DFT results

- Cu3Pd3Pt(0001) surface (R-3), 8.7 Å thick film: DFT-HSE06 density of states within about 0.2 eV of the Fermi level 0.566 states/eV per atom
- RhCu3Al6 (P3m1), (11-20) surface, 8.3 Å film: SG4 (remark: doubtful) density of states within about 0.2 eV of the Fermi level 0.303 states/eV per atom
- V3Ag2S6Te(10-10) surface (P-62m), 14.1 Å thick film: DFT-HSE06 density of states within about 0.2 eV of the Fermi level 0.192 states/eV per atom
- Sn2Au2CuAg(010) surface (Cmme), 13.3 Å thick film: DFT (LDA) density of states within about 0.2 eV of the Fermi level 0.375 states/eV per atom
- Ba3CaMg2 (P4/mmm): DFT-HSE06 density of states within about 0.2 eV of the Fermi level 0.911 states/eV per atom
- Cu2MoTi3(110) surface (P4/mmm), 8.9 Å thick film: SG4 density of states within about 0.2 eV of the Fermi level 1.211 states/eV per atom
- AuCo2Zr2(100) surface (P4/mbm), 6.9 Å thick film: r2SCAN+rVV10 density of states within about 0.2 eV of the Fermi level 0.862 states/eV per atom
- GaPdZr2 (P4/mmm): WC density of states within about 0.2 eV of the Fermi level 0.704 states/eV per atom
- CrB-type YGe (Cmcm), (100) surface, 10.6 Å film: PBEsol+D3(BJ) density of states within about 0.2 eV of the Fermi level 0.731 states/eV per atom
- ZnZr6Sb2(10-10) surface (P-62m), 19.8 Å thick film: BEEF-vdW density of states within about 0.2 eV of the Fermi level 0.889 states/eV per atom
- Bi2In6Co(10-10) surface (P-62m), 13.8 Å thick film: DFT (LDA) density of states within about 0.2 eV of the Fermi level 0.564 states/eV per atom
- Ti2Pd2Sn (R-3m), (0001) surface, 9.5 Å film: vdW-DF density of states within about 0.2 eV of the Fermi level 0.794 states/eV per atom, spin polarisation near the Fermi level 14.97 %, largest spin moment on one atom 0.472 μB
- AgNiSe3(010) surface (C2/m), 17.3 Å thick film: BEEF-vdW density of states within about 0.2 eV of the Fermi level 0.609 states/eV per atom
- AgRuZrSc(110) surface (P4mm), 6.7 Å thick film: DFT-r2SCAN density of states within about 0.2 eV of the Fermi level 0.687 states/eV per atom
- In2AuNi, (11-20) film, ~8 Å thick, outermost In replaced by Ag: DFT-PBEsol density of states within about 0.2 eV of the Fermi level 0.419 states/eV per atom
- AuBi, (110) film, about 10 Å thick, with Pd for the outermost Au: HISS+SOC density of states within about 0.2 eV of the Fermi level 0.449 states/eV per atom
- MnFe2PtNi2 (P4mm), (110) surface, 7.4 Å film: HISS (remark: not the ground state; doubtful: the cells may be in different spin or electronic states, so their differences needn't come from the stated change) density of states within about 0.2 eV of the Fermi level 0.199 states/eV per atom, spin polarisation near the Fermi level 2.90 %, largest spin moment on one atom 4.450 μB
- AlAu2Hf(10-10) surface (P63/mmc), 7.6 Å thick film: WC (remark: doubtful) density of states within about 0.2 eV of the Fermi level 0.550 states/eV per atom
- SrRh2 (P63/mmc), (10-10) surface, 14.0 Å film: r2SCAN+SOC density of states within about 0.2 eV of the Fermi level 1.061 states/eV per atom
- MoV4, (0001) film, t_film ≈ 9 Å, surface ∥ parent {111}_cubic, outermost V → Ta: DFT-HSE06 density of states within about 0.2 eV of the Fermi level 1.018 states/eV per atom
- ReB2-type RuB2 (P63/mmc): MGGAC density of states within about 0.2 eV of the Fermi level 0.359 states/eV per atom
- InCu2Ca (Pmma): DFT-r2SCAN density of states within about 0.2 eV of the Fermi level 0.395 states/eV per atom
- CrRuIrGa, (110) film, about 10 Å thick, with V for the outermost Cr: DFT-PBEsol density of states within about 0.2 eV of the Fermi level 0.789 states/eV per atom, spin polarisation near the Fermi level 45.81 %, largest spin moment on one atom 2.114 μB
- MgY3N (R-3c), (10-10) surface, 7.9 Å film: BEEF-vdW density of states within about 0.2 eV of the Fermi level 0.945 states/eV per atom
- Ga2CuLaMg(100) surface (I-4m2), 6.4 Å thick film: r2SCAN+SOC density of states within about 0.2 eV of the Fermi level 0.653 states/eV per atom
- Ca3NiIn3Ge2 (P-62m), (10-10) surface, 18.9 Å film: DFT-PBEsol density of states within about 0.2 eV of the Fermi level 0.465 states/eV per atom
- Pd6Ca2Si(0001) surface (R-3m), 5.0 Å thick film: mBEEF density of states within about 0.2 eV of the Fermi level 0.234 states/eV per atom
- V7W2Mo2 (C2/m), (001) surface, 5.7 Å film: DFT-PBEsol density of states within about 0.2 eV of the Fermi level 1.056 states/eV per atom
- Nb2Ti2CN3 (P4/mmm): DFT-r2SCAN density of states within about 0.2 eV of the Fermi level 0.417 states/eV per atom
- PtRh8 (I4/mmm): DFT-HSE06 density of states within about 0.2 eV of the Fermi level 0.941 states/eV per atom
- CuAg8(010) surface (P-1), 9.7 Å thick film: optB88-vdW (remark: doubtful) density of states within about 0.2 eV of the Fermi level 0.311 states/eV per atom
- MoTa2Ti6(11-20) surface (P-3), 11.8 Å thick film: DFT-HSE06 density of states within about 0.2 eV of the Fermi level 0.766 states/eV per atom